Calculated properties

## BiCuO4 (space group Cmmm, No. 65), -1% biaxial strain parallel to (001)
hybrid DFT (HSE06) results
theoretical E_gap: 0.00 eV

## PbSi4C (space group Imm2, No. 44)
HISS results
theoretical E_gap: 0.00 eV

## Ag2GeCdCl6 (space group R3)
evGW0@r²SCAN results
theoretical E_gap: 4.45 eV

## Ag3AsSe4 (space group P-43m, No. 215), (111)-plane biaxial strain: -2.4%, cell clamped out of plane
hybrid DFT (HSE06) results
remark: doubtful
theoretical E_gap: 0.35 eV

## ordered GaP0.5Sb0.5 (space group P3m1, No. 156), +1% strain along [1-100], no Poisson relaxation
DFT (PBEsol) results
theoretical E_gap: 0.00 eV

## CdSnBr4 (space group C2/m, No. 12)
LC-ωPBE results
remark: doubtful: the step to a band edge, which was taken from another method's bands, may not hold here
theoretical E_gap: 7.51 eV

## CsRb2ScP2O8 (space group P-3m1, No. 164)
DFT (r2SCAN) results
theoretical E_gap: 4.78 eV

## CdHg2Zn2Se5 (space group I-4m2, No. 119), (001)-plane biaxial strain: +2%, cell clamped out of plane
CAM-B3LYP results
theoretical E_gap: 3.10 eV

## Ti4TaV3C4 (space group R3m, No. 160)
hybrid DFT (HSE06) results
theoretical E_gap: 0.00 eV

## CoPd3 (space group P4/mmm), -2% biaxial strain in the (001) plane
DFT (PBEsol) results
theoretical E_gap: 0.00 eV

## In5N2PSbAs (space group Cm, No. 8)
hybrid DFT (HSE06) results
theoretical E_gap: 0.00 eV

## Ge2SnS2Te (space group Cm, No. 8)
hybrid DFT (HSE06) results
theoretical E_gap: 0.58 eV

## ordered ScTe0.5S0.5 (space group R3m, No. 160)
BEEF-vdW results
theoretical E_gap: 0.00 eV

## InGaBP3 (space group Imm2, No. 44), cell parameters taken from InGaBAs3
HSEsol results
theoretical E_gap: 1.09 eV

## BaLa2Se3 (space group P-3m1), +1.2% shear strain between [11-20] and [0001]
hybrid DFT (HSE06) results
theoretical E_gap: 0.00 eV

## NbPdGa (space group P63/mmc)
optB86b-vdW results
theoretical E_gap: 0.00 eV